Computed values

With DFT (PBE), we obtain for hexagonal KBaHg₂Pb₂ (P6̄m2) a density of 8.14 g cm⁻³, a signed distance to the hull of all other phases (positive above) of 43 meV/atom, a cohesive energy (E_coh) of 1.84 eV per atom and a N(EF) of 0.50 per eV per atom.
Calculations on cubic CsCd₄As₃ (P4̄3m) with r2SCAN meta-GGA yield a density of 5.05 g cm⁻³, a signed distance to the hull of all other phases (positive above) of 205 meV/atom, a cohesive energy (E_coh) of 1.86 eV per atom and a N(EF) of 0.09 per eV per atom.
With r²SCAN+rVV10, we obtain for tetragonal BaSr₃Pt₂ (P4̄m2) a density of 6.50 g cm⁻³, a signed distance to the hull of all other phases (positive above) of 14 meV/atom, a cohesive energy (E_coh) of 4.04 eV per atom and a N(EF) of 0.16 per eV per atom.
With r2SCAN meta-GGA, we obtain for TiSi2-type RuAl₂ a density of 6.24 g cm⁻³ and a cohesive energy (E_coh) of 5.26 eV per atom. In experiments on it, the density is 6.206 g/cm³ (X-ray).
Calculations on hexagonal YAuO₂ (P6₃/mmc) with r²SCAN+rVV10 yield a density of 8.09 g cm⁻³, a signed distance to the hull of all other phases (positive above) of 90 meV/atom and a cohesive energy (E_coh) of 5.92 eV per atom.
With r2SCAN meta-GGA, we obtain for hexagonal LuRh₃Be₂ (P6/mmm) a density of 10.10 g cm⁻³, a signed distance to the hull of all other phases (positive above) of 94 meV/atom, a cohesive energy (E_coh) of 5.39 eV per atom and a N(EF) of 0.44 per eV per atom.
Calculations on tetragonal Ba₃Sc₂O₅Cl₂ (I4/mmm) with r²SCAN+rVV10 yield a density of 5.03 g cm⁻³, a signed distance to the hull of all other phases (positive above) of -21 meV/atom and a cohesive energy (E_coh) of 6.12 eV per atom.
Calculations on rhombohedral VMo₃C₄ (R3m) with r2SCAN meta-GGA yield a density of 8.00 g cm⁻³, a signed distance to the hull of all other phases (positive above) of 35 meV/atom, a cohesive energy (E_coh) of 6.74 eV per atom and a N(EF) of 0.29 per eV per atom.
Calculations on monoclinic WMo₄Te₄Se₆ (Cm) with r2SCAN meta-GGA yield a density of 7.15 g cm⁻³, a signed distance to the hull of all other phases (positive above) of 27 meV/atom and a cohesive energy (E_coh) of 4.17 eV per atom.
Calculations on orthorhombic YBC (Cmcm) with r2SCAN meta-GGA yield a density of 4.76 g cm⁻³, a signed distance to the hull of all other phases (positive above) of 55 meV/atom and a N(EF) of 0.19 per eV per atom.
Calculations on hexagonal CaCuAs (P6₃/mmc) with r²SCAN+rVV10 yield a density of 5.05 g cm⁻³, a signed distance to the hull of all other phases (positive above) of -86 meV/atom and a cohesive energy (E_coh) of 4.08 eV per atom.
With DFT (PBE), we obtain for orthorhombic Ba₂PtGa (Amm2) a density of 6.77 g cm⁻³, a signed distance to the hull of all other phases (positive above) of 4 meV/atom, a cohesive energy (E_coh) of 3.60 eV per atom and a N(EF) of 1.02 per eV per atom.